DFT results

DFT-PBE gives a (110)-oriented Rb2Se3 surface (Cmc21, no. 36) (film thickness 18.7 Å) (remark: doubtful: it includes the strain energy of another functional's geometry) a surface energy σ of 0.11 J/m². HSE06@PBE predicts that a slab model of the (110) surface of CdTe (ca. 14 Å thick, outermost tellurium exchanged for sulfur) has an electron affinity (EA) of 4.22 eV. DFT-PBE predicts that ordered Cd0.5Zn0.5O (R3m, no. 160) has a lattice parameter a of 3.421 Å, a c-axis lattice parameter of 17.21 Å, a density ρ of 5.991 g/cm³, an average nearest-neighbor distance ⟨d_NN⟩ of 2.046 Å and a minimum interatomic distance of 1.964 Å. DFT-PBEsol gives a (010)-oriented marcasite-type OsP2 surface (Pnnm, no. 58) (film thickness 11.8 Å) an electron affinity (EA) of 4.91 eV.